Computed values

crystal  space group  system  functional  result
WZrSi₂  #47  at 3 GPa  r²SCAN  a-axis lattice constant 3.515 Å; b-axis lattice constant 3.885 Å; unit-cell edge length c 4.608 Å; D_calc 8.740 g/cm3; average nearest-neighbor distance 2.620 Å
In₃AsSb₂  #44  (001) biaxial strain, ε = +0.75%  PBEsol  first-shell In bond distance (max.) 2.831 Å; out-of-plane strain normal to (001) -0.862 %